At the r2SCAN+rVV10 level, one Zn atom on suspended single-layer 1T-PtS2 with a closest-spaced pair of V_S, one per face (in its most strongly bound position) shows a distance of the atom from the monolayer mid-plane of 1.40 Å, a Bader charge of Zn of 0.87 e, a Hirshfeld spin moment of Zn of 0.00 μB, a M_tot of 0 μB, a d_min(Zn–S) of 2.20 Å and a d_min(Zn–Pt) of 2.43 Å.

At the harmonic transition-state theory on optB88-vdW//rev-vdW-DF2 level, the reaction RuO2* → RuO* + O* on Al-terminated RuAl(100) precovered with 20.5 O per nm² (1.07 nm² cell) (remark: the same calculation in rev-vdW-DF2 missed its lab check on clean surfaces' barriers; the layer has a lower arrangement that the search missed; the surface itself rearranges; the layer rearranges into a higher form than its reference, and a lower one may exist; may include a further rebuilding of the surface; no saddle, and the path may rise further) shows a log10 γ (reaction probability per gas-phase collision with the surface, no blocking by the layer, 300 °C) of -7.4.

According to r2SCAN+rVV10, the reaction O-H* + In(NMe2)3 → O-In(NMe2)2* + HNMe2 (first ligand exchange) on hydroxylated (110) face of rutile SnO2 with 4.7 terminal OH and 4.7 bridging OH per nm² (cell cross-section 1.29 nm² parallel to the surface) (remark: sensitive to the slab's thickness) has an In-O bond length of the newly formed bond in the product of 2.13 Å.

According to HSE06 (partly with r2SCAN force constants) + T-matrix and Boltzmann transport, F incorporated on the As sublattice in cubic AsB in No. 216 (1×10²⁰ defects per cm³ in the -1 charge state, 1 unpaired spin each, F displaced from the lattice site, without phonon-carrier scattering) (remark: the same calculation in r2SCAN missed its lab check on dopants that give free carriers; leaves out scattering by the defect's spin or reorientation) has an average rate of phonon scattering by defects at 1.5 THz from bond-stiffness changes alone of 1.2 ns⁻¹, an average rate of phonon scattering by defects at 2 THz from bond-stiffness changes alone of 16 ns⁻¹, an average rate of phonon scattering by defects at 3 THz from bond-stiffness changes alone of 35 ns⁻¹, an average rate of phonon scattering by defects at 4 THz from bond-stiffness changes alone of 110 ns⁻¹, an average rate of phonon scattering by defects at 6 THz from bond-stiffness changes alone of 82 ns⁻¹ and an average rate of phonon scattering by defects at 8 THz from bond-stiffness changes alone of 83 ns⁻¹.

At the CCSD(T)//ωB97X-D3(BJ) level, the gas-phase dissociative electron attachment e⁻ + B(vinyl) → B⁻ + C2H3 (remark: not checked against measurements) shows a thermochemical threshold E_th(0 K) of 3.96 eV.

At the HISS level, Sn incorporated on the Hf sublattice in monoclinic HfO2 in No. 14 (total spin moment of 0 μB in the 0 charge state and 1 μB in the -1 charge state) (remark: one charge is never the lowest (negative U); this method missed its lab check) shows an E(0/-) - E_VBM of 5.56 eV and an E_CBM - E(0/-) of 1.01 eV.

At the r2SCAN level, an O atom (bonded to 2 In and 1 Ga; 2.76 Å from the defect) at an O vacancy holding two H (charge 0; as two H on metals; the missing O was bonded to 1 In and 2 Ga; nearest metals Ga at 1.9 Å, In at 2.4 Å, In at 3.1 Å, Ga at 3.3 Å and Ga at 3.4 Å) in a-In-Ga-O (cation ratio In:Ga = 1:2) (remark: not checked against measurements; a learned potential made the glass; includes a lasting rearrangement of the glass; with the core hole its sign may differ) shows an O 1s binding energy shift in the initial-state approximation, relative to the O mean in the pristine film of 0.04 eV and a ΔE_B(O 1s, initial state) with respect to the same site in the defect-free cell of 0.06 eV.

At the ωB97M-V//ωB97X-D3(BJ) level, the gas-phase dissociation GaMe2(OiPr)⁻ → GaMe(OiPr) + CH3⁻ (remark: not checked against measurements) shows a ΔE_diss(0 K) of 3.17 eV.

At the RPBE//rev-vdW-DF2 level, the decomposition of surface-bound CH2CCCHCHCH to surface-bound CH2CCCHCHC and hydrogen adatom on Rh(211) (remark: not checked against measurements) shows a Δ_rE for separately adsorbed species of -0.30 eV.

According to LAK on r2SCAN geometries, an O atom (bonded to 2 In and 1 Zn at 1.87 to 2.10 Å) in low-density amorphous InGaZnO4 (4.75 g/cm³) (quenched, defect-free, sample ID 4) (remark: such values missed their lab check; a learned potential made the glass) has a ¹⁷O QCC (C_Q) of 4.50 MHz.

According to DD-r2SCAN, substitutional Be in diamond cubic Si (total spin moment of 1 μB in the -1 charge state and 0 μB in the -2 charge state) has a mass-weighted displacement ΔQ between charge states -1 and -2 of 1.00 amu^½ Å and a largest single-atom relaxation between charge states -1 and -2 of 0.10 Å.

According to PBEsol, a vacant Ru site in Ru2Si in No. 62 (remark: the same calculation in r2SCAN missed its lab check on diffusion in compounds) has an effective formation energy at 300 °C and exact stoichiometry of 1.65 eV.

According to transition-state theory on PBE0-D3(BJ), the gas-phase reaction B(OiPr)3 + NH3 → B(NH2)(OiPr)2 + iPrOH (remark: not checked against measurements; the barrier from the reactants' complex may be much higher) has a common logarithm of the pseudo-unimolecular rate constant in s⁻¹ at 200 °C with the co-reactant at 100 Pa of -9.0, a common logarithm of the pseudo-unimolecular rate constant in s⁻¹ at 300 °C with the co-reactant at 100 Pa of -7.1 and a common logarithm of the pseudo-unimolecular rate constant in s⁻¹ at 400 °C with the co-reactant at 100 Pa of -5.7.

At the harmonic transition-state theory on r2SCAN+rVV10//rev-vdW-DF2 level, the reaction cyclo[C(CH3)N(CH3)SiHN(CH3)]* → cyclo[C(CH3)N(CH3)SiN(CH3)]* + H* on Ir(111) (remark: the same calculation in rev-vdW-DF2 missed its lab check on barriers) shows a log10 k_fwd (s⁻¹) at 200 °C of 1.3, a log10 k_fwd (s⁻¹) at 300 °C of 3.4, a log10 k_fwd (s⁻¹) at 400 °C of 4.9 and a base-10 logarithm of the per-site reverse rate constant in s⁻¹ at 300 °C and unit coverages of 4.6.

According to scalar-relativistic r2SCAN, a pair of neutral Rb and Xe atoms in vacuum (pair potential normalized to the Coulomb repulsion of the bare nuclei, lowest electronic state obtained) (remark: not checked against measurements) has a V(r)/[Z₁Z₂e²/(4πε₀r)] at a separation of 3.5 Å of 1.56e-05, a V(r)/[Z₁Z₂e²/(4πε₀r)] at a separation of 3.75 Å of 8.36e-06 and a V(r)/[Z₁Z₂e²/(4πε₀r)] at a separation of 4 Å of 4.65e-06.

According to DD-RSH-CAM, a Ti interstitial defect in zinc-blende SeZn (remark: a lower state may be missing; less sure for a partly filled d or f shell; a charge may not be stable; this method missed its lab check) has an E(3+/2+) - E_VBM of 0.20 eV and an E_CBM - E(3+/2+) of 2.88 eV.